First-principles data

Ag₂AsOF₅ (Imm2, no. 44), ε_biax = +1% in the (001) plane by DFT-HSE06 → longest distance from F to its first shell of neighbours 1.813 Å, strain normal to the (001) plane -0.929 %